Computed values

Within DFT-r2SCAN, monoclinic Ni$_{4}$P$_{16}$V (C2/c) is found to have a states at the Fermi level of 0.31 per eV per atom.
monoclinic C$_{16}$H$_{14}$Cl$_{2}$O$_{3}$ (P2$_{1}$) was studied in r2SCAN+rVV10, where its energy above hull equals 199 meV/atom, its cohesive energy equals 5.00 eV/atom and its density equals 1.61 g/cm³.
Within DFT-r2SCAN, tetragonal FePd$_{9}$Sb$_{2}$ (P4/mmm) is found to have a site moments (Fe) of 3.63 μB.
monoclinic S$_{4}$SnTi (P2/m) was studied in r2SCAN+rVV10, where its mean Bader charge (Ti) equals 1.90 e, its mean Bader charge (Sn) equals 1.70 e and its mean Bader charge (S) equals -0.90 e.
Within r2SCAN+U shifted to the HSE06 gap, hexagonal Cr$_{9}$Fe$_{3}$O$_{19}$Sr (P6$_{3}$/mmc) is found to have a refractive index at long wavelengths of 2.32, an electronic permittivity of 5.37, a refractive index at 589 nm of 2.63, a birefringence at long wavelengths of 0.058, a birefringence at 589 nm of 0.042 and an onset of direct absorption at 1 per μm of 2.12 eV.
Within r2SCAN+U shifted to the HSE06 gap, rhombohedral Cl$_{6}$FLi$_{4}$V (R3m) is found to have a refractive index at 589 nm (across c) of 1.68 and a refractive index at 589 nm (along c) of 1.67.
Tl2Cr2SnS6 (P-31m) was studied in DFT-r2SCAN, where its electrons per atom (filled shells, Tl 6s) equals 1.8, its band centre from the valence band top (filled shells, Tl 6s) equals -4.68 eV, its electrons per atom (filled shells, Tl 6p) equals 0.9, its electrons per atom (filled shells, Cr 3d) equals 4.7, its band centre from the valence band top (filled shells, Cr 3d) equals -2.06 eV and its electrons per atom (filled shells, Sn 5s) equals 1.2.
Ba4AuN (Cmcm) was studied in DFT-r2SCAN, where its states at Fermi level with spin-orbit coupling equals 0.63 per eV per atom.
tetragonal AgAu$_{4}$Ca$_{5}$ (P4/mmm) was studied in DFT-r2SCAN, where its volume equals 23.8 Å³ per atom.
Li3CeSc2Se6 (C2/m) was studied in DFT-r2SCAN, where its electron mass (along b) equals 0.66 m_e, its electron mass (at 15° from the normal to the bc plane) equals 0.68 m_e and its electron mass (at 15° from c) equals 0.88 m_e.
orthorhombic Ga$_{2}$Sn$_{3}$Sr$_{2}$ (Cmcm) was studied in DFT-r2SCAN, where its resistivity times mean free path along worst axis equals 29.7 ×10⁻¹⁶ Ω m².
orthorhombic CsMnCmSe$_{3}$ (Cmcm) was studied in r2SCAN+rVV10 shifted to the HSE06 gap, where its onset of direct absorption at 1 per μm equals 3.08 eV, its theoretical onset above band gap equals 0.16 eV, its onset of direct absorption at 10 per μm equals 3.17 eV, its direct absorption at 589 nm equals 0.00 per μm and its efficiency of an ideal solar cell 0.5 μm thick by direct absorption equals 3.8 %.